Calculated properties

Crystal; Case; Functional; Remark; Result
Si-N cleavage reaction in the SiN_x wet etch by aqueous H3PO4 (model cluster Si(NHSiH3)2F-NHSiH3); 3 additional explicit water molecules, 1 M etchant, associative pathway, not the lowest path found; ωB97M-V/SMD//B3LYP-D4; "this method missed its lab check; ωB97M-V's Si-N barriers are far below those from measured etch rates"; free energy of activation ΔG_act (25 °C, max. rise from reactants or any prior minimum) 50.7 kJ/mol
Si-Si scission by HF(aq) (Si model cluster: Si(OH)3-SiH3); 4 additional explicit water molecules, 1 M etchant, associative pathway, not the lowest path found; r²SCAN-D4/SMD//B3LYP-D4; this method missed its lab check; free energy of activation ΔG_act (25 °C, max. rise from reactants or any prior minimum) 66.0 kJ/mol
wet-etch step in which aqueous H2O2 breaks the Si-O bond of the SiO2 cluster model Si(OSiH3)2F-OSiH3 while keeping its own O-O bond; 3 additional explicit H₂O, etchant at 1 mol L⁻¹, associative reaction path; ωB97M-V/SMD//B3LYP-D4; this method missed its lab check; "free energy of activation ΔG_act (25 °C, max. rise from reactants or any prior minimum) 80.2 kJ/mol; log10(k_Eyring/s⁻¹) per bond at 25 °C with 1 mol/L etchant -1.3; dilute-limit log k at 25 °C (k = second-order Eyring rate constant per bond in M⁻¹ s⁻¹) -1.3"
the aqueous cleavage of the Si-Si bond of SiH-Si across the dimer of a nine-atom cage cut from Si(100) and capped with H (a cluster model of silicon) by HF; 3 further explicit waters, etchant at 1 mol/L, direct path with no adduct; ωB97M-V/C-PCM//B3LYP-D4; "this method missed its lab check; rough, as its top isn't a saddle"; "free energy of activation ΔG_act (25 °C, max. rise from reactants or any prior minimum) 109.8 kJ/mol; log10(k_Eyring/s⁻¹) per bond at 25 °C with 1 mol/L etchant -6.4"
aqueous cleavage of the Ge-Ge bond of Ge(GeH3)(OH)2-GeH3 (a cluster model of germanium) by water (helped by F⁻); direct mechanism with no adduct intermediate, 3 additional explicit waters, etchant concentration 1 mol/L; LC-ωPBE-D3(BJ)/SMD//B3LYP-D4; "this method missed its lab check; ωB97M-V's barriers for Ge and SiGe are far above those from measured etch rates"; "free energy of activation ΔG_act (25 °C, max. rise from reactants or any prior minimum) 131.7 kJ/mol; log10(k_Eyring/s⁻¹) per bond at 25 °C with 1 mol/L etchant -10.3"
acid-hydrolytic rupture of the Si–N linkage of Si(OH)3-NH2 (a molecular model of silicon nitride) by H3O⁺ in aqueous media; 2 additional explicit water molecules, 1 M etchant, associative pathway, not the lowest path found; LC-ωPBE-D3(BJ)/SMD//B3LYP-D4; "this method missed its lab check; ωB97M-V's Si-N barriers are far below those from measured etch rates"; free energy of activation ΔG_act (25 °C, max. rise from reactants or any prior minimum) 39.8 kJ/mol
H2PO4⁻-assisted hydrolysis of the Si–N bond in Si(NHSiH3)2(OH)-NHSiH3 (a silicon nitride cluster model) in aqueous solution; 3 additional explicit H₂O, etchant at 1 mol L⁻¹, associative reaction path; r²SCAN-D4/SMD//B3LYP-D4; "this method missed its lab check; ωB97M-V's Si-N barriers are far below those from measured etch rates"; "free energy of activation ΔG_act (25 °C, max. rise from reactants or any prior minimum) 71.5 kJ/mol; log10(k_Eyring/s⁻¹) per bond at 25 °C with 1 mol/L etchant 0.3"
aqueous cleavage of the Si-N bond of SiF3-N(SiH3)2 (a cluster model of silicon nitride) by water (helped by NH4⁺); 3 additional explicit H₂O, etchant at 1 mol L⁻¹, associative reaction path; PBE0-D3(BJ)/SMD//B3LYP-D4; "this method missed its lab check; ωB97M-V's Si-N barriers are far below those from measured etch rates"; "free energy of activation ΔG_act (25 °C, max. rise from reactants or any prior minimum) 43.8 kJ/mol; log10(k_Eyring/s⁻¹) per bond at 25 °C with 1 mol/L etchant 5.1"
aqueous reaction between the OH⁻ anion and Si(OH)F2-H that breaks the Si–H bond; 3 additional explicit water molecules, 1 M etchant, associative pathway, not the lowest path found; ωB97M-V/C-PCM//B3LYP-D4; this method missed its lab check; free energy of activation ΔG_act (25 °C, max. rise from reactants or any prior minimum) 88.2 kJ/mol
cleavage of the Ge–O bond by aqueous F⁻ in the Ge(OH)3-OGeH3 cluster model of GeO2; 3 additional explicit water molecules, 1 M etchant, associative pathway, not the lowest path found; ωB97M-V/SMD//B3LYP-D4; this method missed its lab check; free energy of activation ΔG_act (25 °C, max. rise from reactants or any prior minimum) 76.1 kJ/mol
ethylenediamine-promoted Ge–Si bond hydrolysis of the SiGe cluster model GeH2(SiH3)-SiH3 in water; direct mechanism with no adduct intermediate, 3 additional explicit waters, etchant concentration 1 mol/L; r²SCAN-D4/SMD//B3LYP-D4; "this method missed its lab check; rough, as its top isn't a saddle; ωB97M-V's barriers for Ge and SiGe are far above those from measured etch rates"; "free energy of activation ΔG_act (25 °C, max. rise from reactants or any prior minimum) 143.8 kJ/mol; log10(k_Eyring/s⁻¹) per bond at 25 °C with 1 mol/L etchant -12.4"
reaction of HCl with Al(OH)2(H2O)–NHAl(OH)2(H2O) (model compound for AlN) that cleaves the Al–N linkage in aqueous solution; via initial addition of the incoming ligand to the metal, 1 M etchant as a preformed complex, 3 added explicit waters; LC-ωPBE-D3(BJ)/SMD//B3LYP-D4; "this method missed its lab check; the metal has fewer neighbors than in many solids, so may react far more easily than its film; the metal may hold too few waters; ωB97M-V's barriers on metals are below measured ones; forms with a further bridge, which can be much lower, were left out"; "free energy of activation ΔG_act (25 °C, max. rise from reactants or any prior minimum) 54.8 kJ/mol; log10 k (Eyring, per bond, k in s⁻¹, 25 °C, 1 M preassociated etchant) 3.2"
the aqueous cleavage of the Si-N bond of Si(NH2)3-N(CH3)SiH3 (a cluster model of SiCN) by acid hydrolysis with H3O⁺; 3 further explicit waters, etchant at 1 mol/L, an alternative to the lowest path found, associative path; PBE0-D3(BJ)/SMD//B3LYP-D4; "this method missed its lab check; ωB97M-V's Si-N barriers are far below those from measured etch rates"; free energy of activation ΔG_act (25 °C, max. rise from reactants or any prior minimum) 64.0 kJ/mol
the aqueous cleavage of the Si-C bond of Si(CH3)3-CH3 (a cluster model of a low-k organosilicate) by HF2⁻; 3 further explicit waters, etchant at 1 mol/L, an alternative to the lowest path found, direct path with no adduct; PBE0-D3(BJ)/SMD//B3LYP-D4; this method missed its lab check; free energy of activation ΔG_act (25 °C, max. rise from reactants or any prior minimum) 209.7 kJ/mol
the aqueous oxidation of the Ga-P bond of Ga(OH)2(H2O)-PH2 (a cluster model of GaP) by Cl2; 3 further explicit waters, etchant at 1 mol/L, multistep oxidation; ωB97M-V/SMD//B3LYP-D4; "this method missed its lab check; rough, as its top isn't a saddle; the metal has fewer neighbors than in many solids, so may react far more easily than its film; the metal may hold too few waters; ωB97M-V's barriers on metals are below measured ones"; "free energy of activation ΔG_act (25 °C, max. rise from reactants or any prior minimum) 6.4 kJ/mol; log10(k_Eyring/s⁻¹) per bond at 25 °C with 1 mol/L etchant 11.7"
Si–C bond-breaking reaction between H2O and the organosilicate low-k model compound Si(CH3)2(OH)-CH3 in the aqueous phase; 3 further explicit waters, in pure water, dissociative path; LC-ωPBE-D3(BJ)/SMD//B3LYP-D4; this method missed its lab check; "free energy of activation ΔG_act (25 °C, max. rise from reactants or any prior minimum) 203.8 kJ/mol; base-10 logarithm of the per-bond Eyring rate (s⁻¹) in neat water at 25 °C -22.9"
aqueous cleavage of the Ge-O bond of Ge(OH)3-OSiH3 (a cluster model of SiGe's oxide) by acetic acid; 3 additional explicit H₂O, etchant at 1 mol L⁻¹, associative reaction path; r²SCAN-D4/SMD//B3LYP-D4; this method missed its lab check; "free energy of activation ΔG_act (25 °C, max. rise from reactants or any prior minimum) 46.0 kJ/mol; log10(k_Eyring/s⁻¹) per bond at 25 °C with 1 mol/L etchant 4.7"
the aqueous oxidation of the Si-H bond of Si(OSiH3)3-H (a cluster model of silicon's native oxide) by HO2⁻; 3 further explicit waters, etchant at 1 mol/L, multistep oxidation; ωB97M-V/C-PCM//B3LYP-D4; "this method missed its lab check; probably too high, as this functional overestimates saddles with a long O-O bond"; "free energy of activation ΔG_act (25 °C, max. rise from reactants or any prior minimum) 69.9 kJ/mol; log10(k_Eyring/s⁻¹) per bond at 25 °C with 1 mol/L etchant 0.5"
aqueous cleavage of the Ge-Si bond of Ge(OSiH3)2(SiH3)-SiH3 (a cluster model of SiGe under its native oxide) by HF; 3 additional explicit water molecules, 1 M etchant, direct pathway without an adduct, not the lowest path found; LC-ωPBE-D3(BJ)/SMD//B3LYP-D4; "this method missed its lab check; ωB97M-V's barriers for Ge and SiGe are far above those from measured etch rates"; free energy of activation ΔG_act (25 °C, max. rise from reactants or any prior minimum) 164.2 kJ/mol
Si-N cleavage reaction in the SiN_x wet etch by aqueous H3PO4 (model cluster SiF3-NHSiH3); 3 additional explicit water molecules, 1 M etchant, associative pathway, not the lowest path found; DLPNO-CCSD(T)/CBS//B3LYP-D4 plus ωB97M-V/SMD solvation; "this method missed its lab check; rough, as a constrained structure stands in for a saddle; ωB97M-V's Si-N barriers are far below those from measured etch rates"; free energy of activation ΔG_act (25 °C, max. rise from reactants or any prior minimum) 39.4 kJ/mol
NH3-assisted hydrolysis of the Si–H bond of the silicon cluster model Si(SiH3)3-H in aqueous solution; 3 additional explicit H₂O, etchant at 1 mol L⁻¹, associative reaction path; r²SCAN-D4/SMD//B3LYP-D4; this method missed its lab check; "free energy of activation ΔG_act (25 °C, max. rise from reactants or any prior minimum) 88.4 kJ/mol; log10(k_Eyring/s⁻¹) per bond at 25 °C with 1 mol/L etchant -2.7"
aqueous cleavage of the Si-H bond of SiH-H on an edge of a ten-atom cage cut from silicon and capped with H, as on a (100) face (a cluster model of silicon) by F⁻; 3 additional explicit H₂O, etchant at 1 mol L⁻¹, associative reaction path; ωB97M-V/SMD//B3LYP-D4; this method missed its lab check; "free energy of activation ΔG_act (25 °C, max. rise from reactants or any prior minimum) 118.3 kJ/mol; log10(k_Eyring/s⁻¹) per bond at 25 °C with 1 mol/L etchant -7.9; dilute-limit log k at 25 °C (k = second-order Eyring rate constant per bond in M⁻¹ s⁻¹) -7.9"
Ge–H bond-breaking reaction of SiGe with HF in aqueous media (cluster model: Ge(SiH3)2(OH)–H); 3 additional explicit water molecules, 1 M etchant, direct pathway without an adduct, not the lowest path found; ωB97M-V/C-PCM//B3LYP-D4; "this method missed its lab check; ωB97M-V's barriers for Ge and SiGe are far above those from measured etch rates"; free energy of activation ΔG_act (25 °C, max. rise from reactants or any prior minimum) 130.5 kJ/mol
aqueous cleavage of the Hf-O bond of Hf(OH)3-OAl(OH)2(H2O) (a cluster model of doped or mixed HfO2) by HF2⁻; 3 additional explicit water molecules, 1 M etchant, alternative to the lowest pathway found, incoming group binds to the metal first; LC-ωPBE-D3(BJ)/SMD//B3LYP-D4; "this method missed its lab check; the metal has fewer neighbors than in many solids, so may react far more easily than its film; the metal may hold too few waters; ωB97M-V's barriers on metals are below measured ones; forms with a further bridge, which can be much lower, were left out"; free energy of activation ΔG_act (25 °C, max. rise from reactants or any prior minimum) 66.4 kJ/mol
HF2⁻-mediated B–N bond scission in the SiBN model cluster B(OH)2-NHSiH3 in water; 3 additional explicit water molecules, 1 M etchant, associative pathway, not the lowest path found; ωB97M-V/SMD//B3LYP-D4; this method missed its lab check; free energy of activation ΔG_act (25 °C, max. rise from reactants or any prior minimum) 84.6 kJ/mol
Si-Si scission by HF(aq) (Si model cluster: SiH2(OH)-SiF3); 3 additional explicit H₂O, etchant at 1 mol L⁻¹, associative reaction path; PBE0-D3(BJ)/SMD//B3LYP-D4; this method missed its lab check; "maximum Gibbs energy rise from the reactants or any on- or off-path minimum to a later transition state at 25 °C 42.8 kJ/mol; log10(k_Eyring/s⁻¹) per bond at 25 °C with 1 mol/L etchant 5.3"
cleavage of the Si–O bond by aqueous F⁻ in the SiF3-OSi(OH)3 cluster model of SiO2; 3 additional explicit water molecules, 1 M etchant, associative pathway, not the lowest path found; PBE0-D3(BJ)/SMD//B3LYP-D4; "this method missed its lab check; rough, as a constrained structure stands in for a saddle"; free energy of activation ΔG_act (25 °C, max. rise from reactants or any prior minimum) 54.2 kJ/mol
aqueous oxidation of the Si-Si bond of SiF2-Si on an edge of a ten-atom cage cut from silicon and capped with H, as on a (100) face (a cluster model of silicon) by peracetic acid; stepwise oxidation mechanism, 3 additional explicit waters, etchant concentration 1 mol/L; LC-ωPBE-D3(BJ)/SMD//B3LYP-D4; this method missed its lab check; "free energy of activation ΔG_act (25 °C, max. rise from reactants or any prior minimum) 68.0 kJ/mol; log10(k_Eyring/s⁻¹) per bond at 25 °C with 1 mol/L etchant 0.9"
wet-etch step in which HF(aq) with HCl(aq) cleaves the Si-Si bond of Si(OH)3-SiH3 (cluster model of Si); 3 more waters included explicitly, 1 mol dm⁻³ etchant with its components already associated, proceeds associatively; r²SCAN-D4/SMD//B3LYP-D4; this method missed its lab check; "free energy of activation ΔG_act (25 °C, max. rise from reactants or any prior minimum) 92.6 kJ/mol; log10 k (Eyring, per bond, k in s⁻¹, 25 °C, 1 M preassociated etchant) -3.4"
the aqueous cleavage of the Si-N bond of Si(NH2)3-NH2 (a cluster model of silicon nitride) by H3PO4 with H3O⁺; 3 further explicit waters, etchant at 1 mol/L, its parts already together, associative path; LC-ωPBE-D3(BJ)/SMD//B3LYP-D4; "this method missed its lab check; probably overstates the barrier, as another protonated group would leave first; ωB97M-V's Si-N barriers are far below those from measured etch rates"; "maximum Gibbs energy rise from the reactants or any on- or off-path minimum to a later transition state at 25 °C 90.2 kJ/mol; log10 k (Eyring, per bond, k in s⁻¹, 25 °C, 1 M preassociated etchant) -3.0"
the aqueous cleavage of the Si-O bond of SiF3-OAs(OH)2 (a cluster model of arsenic-doped oxide) by H3PO4; 3 further explicit waters, etchant at 1 mol/L, associative path; r²SCAN-D4/SMD//B3LYP-D4; this method missed its lab check; "free energy of activation ΔG_act (25 °C, max. rise from reactants or any prior minimum) 37.7 kJ/mol; log10(k_Eyring/s⁻¹) per bond at 25 °C with 1 mol/L etchant 6.2"
peracetic acid oxidation of the Si–H bond of the Si model cluster Si(SiH3)2F–H in aqueous solution; stepwise oxidation mechanism, 3 additional explicit waters, etchant concentration 1 mol/L; ωB97M-V/C-PCM//B3LYP-D4; this method missed its lab check; "free energy of activation ΔG_act (25 °C, max. rise from reactants or any prior minimum) 103.3 kJ/mol; log10(k_Eyring/s⁻¹) per bond at 25 °C with 1 mol/L etchant -5.3"